## Si(110) with 100% of its topmost atoms present as Si–H (one H each), band of the bend of SiH bonded to three Si (24 modes per cell), cell area 1.3 nm²
PBEsol results
remark: not checked against measurements
integrated IR absorption intensity per cell, polarised along the surface normal: 11 km/mol